DFT results

With r2SCAN+rVV10, we obtain for tetragonal Bi2La4O (I4mm) a ΔH_f of -1.6 eV per atom.